r²SCAN+U predicts that SrCrF5 [P21/c] has a hole mass (along a) of 44 m_e.
r2SCAN meta-GGA predicts that ZrTa₅Mo₆ [Immm] has an elastic constant (C11) of 302 GPa, an elastic constant (C12) of 158 GPa, an elastic constant (C13) of 207 GPa, an elastic constant (C22) of 349 GPa, an elastic constant (C23) of 158 GPa and an elastic constant (C33) of 301 GPa.
r2SCAN meta-GGA predicts that La₆Ir₃Au [P2₁/m] has a formation energy of -0.8 eV/atom.
r2SCAN meta-GGA predicts that CeMgNi₂As₂ [P3̄m1] has a quadrupole coupling size (Ni) of 13.2 MHz, a highest NQR line (Ni) of 6.60 MHz, a field gradient Vzz (As) of 4.05 ×10²¹ V/m², a field gradient's asymmetry (As) of 0.00, a quadrupole coupling size (As) of 30.5 MHz and a highest NQR line (As) of 15.2 MHz.
r2SCAN meta-GGA gives La2Pd5Ag [I4/mmm] an electrons per atom (filled shells, Ag 4d) of 9.7 and a band centre from the Fermi level (filled shells, Ag 4d) of -5.53 eV.
r²SCAN+rVV10 gives kesterite Ag₂ZnSnTe₄ an electron effective mass of 0.09 m_e.
r²SCAN+rVV10 shifted to the HSE06 gap gives C₁₁H₁₂N₂O₉ [P1̄] a refractive index at 589 nm (nearly perpendicular to the bc plane) of 1.50, a refractive index at 589 nm (at 25° from c) of 1.91 and a refractive index at 589 nm (at 14° from b) of 2.00.
r²SCAN+U gives FeAl₄O₇ [Cmcm] (remark: elastically unstable) an elastic constant (C44) of 55.3 GPa, an elastic constant (C55) of -6.5 GPa and an elastic constant (C66) of 48.2 GPa.